Computed values

DFT-HSE06 gives orthorhombic barium rhodium palladium antimonide Ba$_{2}$Rh$_{3}$PdSb$_{4}$ (C222, no. 21) an electronic density of states near the Fermi level (within about 0.4 eV) of 0.439 states/eV per atom.

LAK gives Pb substituting for As in Zr6FeAs2 (P-62m) (1 in 6) an electronic density of states near the Fermi level (within about 0.4 eV) of 0.865 states/eV per atom.

DFT-PBEsol predicts that KRb₃Te₂Br₈I₄ (#6) has a directionally averaged hole effective mass (harmonic mean) of 1.032 m0 and a mixing enthalpy with respect to C2/m K$_{2}$TeBr$_{4}$I$_{2}$ and C2/m Rb$_{2}$TeBr$_{4}$I$_{2}$ of 0.847 meV/atom.

BEEF-vdW predicts that the (100) surface of orthorhombic In$_{3}$N$_{2}$P (Imm2, no. 44) (3.7 Å film) (remark: doubtful: it includes the strain energy of another functional's geometry) has a γ$_{surf}$ of 0.73 J/m^2.

DFT-PBEsol predicts that rhombohedral magnesium mercury telluride MgHg$_{3}$Te$_{4}$ (R3m, no. 160) has a volume of 34.2 Å³/atom.

HLE17 predicts that the (100) surface of tetragonal strontium rhodium nickel antimonide SrRhNiSb$_{2}$ (P4/nmm, no. 129) (8.9 Å film) has an electronic density of states near the Fermi level (within about 0.2 eV) of 0.568 states/eV per atom.

DFT-HSE06 gives the (110) surface of Pt5Cu (C2/m) (10.7 Å film) an electronic density of states near the Fermi level (within about 0.2 eV) of 0.681 states/eV per atom.

DFT-r2SCAN predicts that the (10-10) surface of hexagonal titanium niobium carbide TiNb$_{2}$C (P6$_{3}$/mmc, no. 194) (8.0 Å film) has a theoretical band gap E$_{g}$ of 0.00 eV.

DFT-HSE06 predicts that an arsenic-on-tin substitution in hexagonal Ba$_{5}$Ga$_{5}$Sn intermetallic (P-6m2, no. 187) (1 in 4) has an electronic density of states near the Fermi level (within about 0.4 eV) of 0.241 states/eV per atom.

PET-OMAD-S (machine-learned potential) gives monoclinic magnesium zinc tungsten oxide MgZnW$_{2}$O$_{8}$ (P2, no. 3) a mixing enthalpy with respect to P2/c ZnWO$_{4}$ and P2/c MgWO$_{4}$ of -0.327 meV/atom.

vdW-DF2 predicts that a neutral indium interstitial in tetragonal Mg$_{12}$PtIn$_{3}$ intermetallic (P4/mmm, no. 123) (32-atom cell, from the pure elements) (remark: doubtful: it includes the strain energy of another functional's geometry) has a defect formation enthalpy ΔH$_{f}$ of 2.75 eV.

DFT-HSE06 gives the (100) surface of tetragonal InPO$_{4}$ (I-4, no. 82) (7.8 Å film) (remark: doubtful: it includes the strain energy of another functional's geometry) a γ$_{surf}$ of 0.43 J/m^2.

DFT-PBEsol gives the (110) surface of cubic vanadium chromium iridium silicide VCrIrSi (F-43m, no. 216) (6.2 Å film) (remark: doubtful) a magnetic moment of 0.39 μB/atom.

DFT-PBEsol gives the (100) surface of tetragonal TiPd$_{5}$Cu$_{2}$ intermetallic (I4/mmm, no. 139) (7.9 Å film) an electronic density of states near the Fermi level (within about 0.2 eV) of 0.320 states/eV per atom.

MACE-MPA-0 (machine-learned potential) gives hexagonal ScPt$_{5}$ intermetallic (P6/mmm, no. 191) an E$_{form}$ of -0.50 eV per atom.

DFT-PBEsol predicts that a lead-on-scandium substitution (5-fold site) in rhombohedral scandium zinc oxide Sc$_{2}$Zn$_{2}$O$_{5}$ (R3m, no. 160) (1 in 8) (remark: doubtful) has a total spin moment per cell of 0.125 μB and a maximum spin magnetic moment on a single atom of 0.022 μB.

DFT-r2SCAN gives Nb substituting for Ru in Sr3CoRuO6 (R-3c) (1 in 4) a total spin moment per cell of 17 μB and a maximum spin magnetic moment on a single atom of 2.587 μB.

HSE03 predicts that monoclinic potassium silver gold sulfide K$_{2}$AgAuS$_{2}$ (C2/m, no. 12) has a theoretical band gap E$_{g}$ of 2.82 eV.

r2SCAN+rVV10 gives the (11-20) surface of rhombohedral BaNi$_{3}$ intermetallic (R-3m, no. 166) (10.2 Å film) (remark: doubtful: the cells may be in different spin or electronic states, so their differences needn't come from the stated change) a γ$_{surf}$ of 1.44 J/m^2.

rev-vdW-DF2 predicts that L12 AuCu$_{3}$ has an electronic density of states near the Fermi level (within about 0.4 eV) of 0.293 states/eV per atom.

DFT-r2SCAN gives the (10-10) surface of W3Mo3Al2 (R32) (8.1 Å film) a work function of 4.35 eV.

HSE06+D3(BJ) predicts that rhombohedral GeP (R-3m, no. 166) (remark: doubtful: it includes the strain energy of another functional's geometry) has an E$_{form}$ of 0.02 eV per atom. As measured, GeP (C2/m) has a formation enthalpy of -21 kJ/mol, or -0.109 eV/atom (298.15 K).

PBEsol+D3(BJ) predicts that orthorhombic BrCl (Cmcm, no. 63) has a m$_{e}$* of 1.30 m0.

optB88-vdW predicts that the (100) surface of orthorhombic calcium platinum germanide Ca$_{2}$Pt$_{2}$Ge (Fdd2, no. 43) (9.7 Å film) has an electronic density of states near the Fermi level (within about 0.2 eV) of 0.565 states/eV per atom.